| formula | method | Al-C internuclear distance to the outgoing ligand in the undissociated reactant [Å] | total Wiberg-Mayer bond index to the leaving ligand | relaxed force constant of the bond that breaks [N/m] | net charge on the dissociating ligand in the undissociated reactant from Bader analysis [e] | electronic bond dissociation energy without fragment relaxation [kJ mol⁻¹] |
|---|---|---|---|---|---|---|
| gas-phase reaction AlMe2(OSiH3) → AlMe(OSiH3) + Me | PBE0-D3(BJ) | 1.946 | 0.81 | 234 | -0.75 | 386 |
| gas-phase reaction Al(CF3)3 → Al(CF3)2 + CF3 | PBE0-D3(BJ) | 2.020 | 0.76 | 204 | -0.76 | 318 |